{"formula": "Ti₈BN₇", "sg": "#225", "case": "spin polarisation off", "xc": "r2SCAN meta-GGA", "calculated density [g/cm^3]": 5.27, "cohesive energy of the solid [eV/atom]": 6.61, "electronic density of states at the Fermi level N(EF) [per eV per atom]": 0.334}
{"formula": "Ni₂ZnSi₂", "sg": "#164", "xc": "r2SCAN meta-GGA", "calculated density [g/cm^3]": 6.37, "energy above the lowest-energy combination of other phases [meV/atom]": 17, "cohesive energy of the solid [eV/atom]": 4.40, "electronic density of states at the Fermi level N(EF) [per eV per atom]": 0.22}
{"formula": "Zr₂TcSi₂", "sg": "#127", "xc": "r2SCAN meta-GGA", "calculated density [g/cm^3]": 6.66, "energy above the lowest-energy combination of other phases [meV/atom]": 73, "cohesive energy of the solid [eV/atom]": 6.28, "electronic density of states at the Fermi level N(EF) [per eV per atom]": 0.55}
{"formula": "Zr₆CoAs₂", "sg": "#189", "xc": "r2SCAN meta-GGA", "calculated density [g/cm^3]": 7.21, "energy above the lowest-energy combination of other phases [meV/atom]": 11, "cohesive energy of the solid [eV/atom]": 5.74, "electronic density of states at the Fermi level N(EF) [per eV per atom]": 0.78}
{"formula": "LaPtIn", "sg": "#189", "xc": "r2SCAN meta-GGA", "calculated density [g/cm^3]": 10.34, "energy above the lowest-energy combination of other phases [meV/atom]": -61, "cohesive energy of the solid [eV/atom]": 5.10, "electronic density of states at the Fermi level N(EF) [per eV per atom]": 0.79}
{"formula": "Cd4GeSe6", "sg": "Cc", "xc": "r2SCAN+rVV10", "calculated density [g/cm^3]": 5.69, "energy above the lowest-energy combination of other phases [meV/atom]": 1, "cohesive energy of the solid [eV/atom]": 2.94, "observed": "density = 5.57 g/cm³ (monoclinic, directly measured density)"}
{"formula": "KDyZnSe₃", "sg": "#63", "xc": "r2SCAN+rVV10", "calculated density [g/cm^3]": 5.22, "energy above the lowest-energy combination of other phases [meV/atom]": 18}
{"formula": "CuMgInTe₃", "sg": "#8", "xc": "r2SCAN+rVV10", "calculated density [g/cm^3]": 5.22, "energy above the lowest-energy combination of other phases [meV/atom]": 26, "cohesive energy of the solid [eV/atom]": 3.21}